Calculated properties

Q: What does r2SCAN molecular dynamics give for the recoil ejection of O from the surface of initially adsorbate-free Al(110) slab with O added at an areal density of 8.9 nm⁻² (outermost O atom with 2 O-Al bonds to the surface, 11.0 eV recoil along the outward surface normal, 0.90 nm² cell, 0 K, single trajectory)?
A: The height of the O atom above its initial position at 60.84 fs is 3.57 Å and the height of the O atom above its initial position at 79.02 fs is 4.06 Å.

Task: estimate the r2SCAN molecular dynamics result for the recoil ejection of O from the surface of bare rutile SnO2(110) (kick 50° from the outward normal at a random open azimuth to the O atom, which has 2 O-Sn bonds to the surface and is outermost, 1.29 nm² cell at 0 K, one trajectory after a recoil of 7.515 eV).
Answer: height of the O atom above its initial position at 9.06 fs 0.52 Å, height of the O atom above its initial position at 20.76 fs 1.01 Å, height of the O atom above its initial position at 39.56 fs 1.53 Å, height of the O atom above its initial position at 63.69 fs 2.02 Å and height of the O atom above its initial position at 93.25 fs 2.53 Å

Task: estimate the r2SCAN molecular dynamics result for the recoil ejection of O from the surface of bare (0001) surface of α-Al2O3 (initial kinetic energy 15.08 eV on the O atom 0.14 Å beneath the highest atom (O-Al bonds to the surface: 3), velocity 50° from the outward normal at a random open azimuth, 1.37 nm² cell, 0 K, one trajectory).
Answer: height of the O atom above its initial position at 6.21 fs 0.53 Å, height of the O atom above its initial position at 12.51 fs 1.03 Å, height of the O atom above its initial position at 19.26 fs 1.52 Å, height of the O atom above its initial position at 26.87 fs 2.04 Å, height of the O atom above its initial position at 35.14 fs 2.57 Å and height of the O atom above its initial position at 42.84 fs 3.03 Å